Simulation summary

| Crystal | Space group | System | Theory | Remark | Result | measured |
|---|---|---|---|---|---|---|
| ZrCrGe | I4/mmm | - | DFT-r2SCAN | doubtful: the cells may be in different spin or electronic states, so their differences needn't come from the stated change | lattice parameter along the a axis 3.755 Å; c-axis length 13.85 Å; calculated density 7.343 g/cm³; average nearest-neighbor distance ⟨dNN⟩ 2.606 Å; mean bond length at the Cr site for 8-fold coordination 2.602 Å | - |
| NaCaP | No. 189 | - | DFT-r2SCAN | - | lattice parameter along the a axis 7.394 Å; c-axis length 4.305 Å; calculated density 2.299 g/cm³; average nearest-neighbor distance ⟨dNN⟩ 2.902 Å | - |
| Sc₂O | No. 141 | - | DFT-r2SCAN | - | lattice parameter along the a axis 4.370 Å; c-axis length 9.744 Å; calculated density 3.781 g/cm³; average nearest-neighbor distance ⟨dNN⟩ 2.192 Å | - |
| lead zirconium oxide | No. 11 | P = 8 GPa | DFT-r2SCAN | - | lattice parameter along the a axis 5.503 Å; unit-cell edge length b 3.410 Å; c-axis length 7.016 Å; calculated density 8.786 g/cm³; average nearest-neighbor distance ⟨dNN⟩ 2.120 Å; distance from zirconium to the closest atom in its first coordination shell 2.064 Å | PbZrO3 (Pbam) at ambient pressure: density 8.3 g/cm³ |